Within PBEsol (partly with r2SCAN force constants) + T-matrix and Boltzmann transport, a Fe atom occupying a Ge lattice site (Fe_Ge) in zincblende Ge0.5Si0.5 (ordered structure, charge state -1, 1 unpaired electron, free-carrier scattering neglected, defect concentration 1 × 10²⁰ cm⁻³, 300 K, RTA) (remark: the same calculation in r2SCAN missed its lab check on dopants that give free carriers; leaves out scattering by the defect's spin or reorientation; rough, as its electronic state depends on the k-points; the real, disordered material conducts heat much less well) is found to have a frequency below which phonons contribute 50% of κ_L of 2.5 THz and a phonon mean free path (MFP) at which cumulative κ reaches 50% of the total of 93 nm.
Within r2SCAN + T-matrix and Boltzmann transport, a Sb atom occupying a Zn lattice site (Sb_Zn) in GaInZnO4 (R3m, #160) (ordered structure, +1 charge state, defect concentration 1×10²⁰ cm⁻³, 300 K, RTA, electron-phonon scattering neglected) (remark: this method missed its lab check on dopants that give free carriers; the defect's scattering is probably a little low; the real, disordered material conducts heat much less well) is found to have a frequency below which phonons contribute 50% of κ_L of 2.3 THz and a phonon mean free path (MFP) at which cumulative κ reaches 50% of the total of 40 nm.
An In atom occupying a Ga lattice site (In_Ga) in GaSb-I (neutral defects, 1 × 10²⁰ cm⁻³, 300 K, RTA) was studied in PBEsol (partly with r2SCAN force constants) + T-matrix and Boltzmann transport (remark: the same calculation in r2SCAN missed its lab check; the host's gap nearly or wholly closes in this functional), where its frequency below which phonons contribute 50% of κ_L equals 1.0 THz and its phonon mean free path (MFP) at which cumulative κ reaches 50% of the total equals 400 nm.
Within r2SCAN + T-matrix and Boltzmann transport, a F atom occupying a P lattice site (F_P) in zincblende InP (q = +2, F relaxed off-site, no electron–phonon scattering, defect density 1e20 cm⁻³, T = 300 K, relaxation time approximation) (remark: this method missed its lab check on dopants that give free carriers; the defect's scattering is probably a little low; rough, as a distortion around the defect is nearly unstable) is found to have a frequency below which phonons contribute 50% of κ_L of 0.76 THz and a phonon mean free path (MFP) at which cumulative κ reaches 50% of the total of 320 nm.
Within PBEsol (partly with r2SCAN force constants) + T-matrix and Boltzmann transport, a Ti atom occupying an Al lattice site (Ti_Al) in 2H-AlN (charge state q = 0, spin S = 1/2, defect density 1×10²⁰ cm⁻³, relaxation time approximation at 300 K) (remark: the same calculation in r2SCAN missed its lab check; leaves out scattering by the defect's spin or reorientation; the force constants are rough; sensitive to a small gap between the defect's levels) is found to have a frequency below which phonons contribute 50% of κ_L of 5.2 THz and a phonon mean free path (MFP) at which cumulative κ reaches 50% of the total of 110 nm.
A vacant As lattice site in zincblende GaAs (BTE-RTA, T = 300 K, q = +1, n_def = 1e20 cm⁻³, carrier-phonon scattering not included) was studied in r2SCAN + T-matrix and Boltzmann transport (remark: this method missed its lab check on dopants that give free carriers; the defect's scattering is probably a little low; a lower structure may have been missed; this charge state may not be the stable one), where its frequency below which phonons contribute 50% of κ_L equals 1.1 THz and its phonon mean free path (MFP) at which cumulative κ reaches 50% of the total equals 200 nm.
Within PBEsol (partly with r2SCAN force constants) + T-matrix and Boltzmann transport, a Sn atom occupying a Ga lattice site (Sn_Ga) in wurtzite GaN (BTE-RTA, T = 300 K, q = +1, n_def = 1e20 cm⁻³, carrier-phonon scattering not included) (remark: the same calculation in r2SCAN missed its lab check on dopants that give free carriers; the defect's scattering is probably a little low) is found to have a frequency below which phonons contribute 50% of κ_L of 2.4 THz and a phonon mean free path (MFP) at which cumulative κ reaches 50% of the total of 490 nm.
Within r2SCAN + T-matrix and Boltzmann transport, an As atom occupying a B lattice site (As_B) in c-BN (BTE-RTA, T = 300 K, q = +2, n_def = 1e20 cm⁻³, carrier-phonon scattering not included) (remark: this method missed its lab check on dopants that give free carriers; the defect's scattering is probably a little low) is found to have a frequency below which phonons contribute 50% of κ_L of 11 THz and a phonon mean free path (MFP) at which cumulative κ reaches 50% of the total of 94 nm.
A F atom occupying a C lattice site (F_C) in 4H-SiC (4H polytype, hexagonal (h) C site, neutral, 1 unpaired electron, F relaxed off the site, 1e20 defects/cm³, 300 K, relaxation-time approximation) was studied in HSE06 (partly with r2SCAN force constants) + T-matrix and Boltzmann transport (remark: the same calculation in r2SCAN missed its lab check; leaves out scattering by the defect's spin or reorientation; may not be converged in the phonon mesh; from a small supercell, whose images affect the defect strongly; rough, as a distortion around the defect is nearly unstable), where its frequency below which phonons contribute 50% of κ_L equals 2.4 THz and its phonon mean free path (MFP) at which cumulative κ reaches 50% of the total equals 1800 nm.
A Sr atom occupying a Mg lattice site (Sr_Mg) in rocksalt MgO (neutral defects, 1 × 10²⁰ cm⁻³, 300 K, RTA) was studied in r2SCAN + T-matrix and Boltzmann transport (remark: this method missed its lab check), where its frequency below which phonons contribute 50% of κ_L equals 6.3 THz and its phonon mean free path (MFP) at which cumulative κ reaches 50% of the total equals 25 nm.
Within HSE06 (partly with r2SCAN force constants) + T-matrix and Boltzmann transport, Cu in an interstitial position (Cu_i) in zincblende AlP (F-43m, #216) (BTE-RTA, T = 300 K, q = +1, n_def = 1e20 cm⁻³, carrier-phonon scattering not included) (remark: the same calculation in r2SCAN missed its lab check on dopants that give free carriers; the defect's scattering is probably a little low) is found to have a frequency below which phonons contribute 50% of κ_L of 3.3 THz and a phonon mean free path (MFP) at which cumulative κ reaches 50% of the total of 90 nm.
A Be substitutional (Be_Ge) in α-Ge (BTE-RTA, T = 300 K, q = -2, n_def = 1e20 cm⁻³, carrier-phonon scattering not included) was studied in r2SCAN + T-matrix and Boltzmann transport (remark: this method missed its lab check on dopants that give free carriers), where its frequency below which phonons contribute 50% of κ_L equals 1.3 THz and its phonon mean free path (MFP) at which cumulative κ reaches 50% of the total equals 520 nm.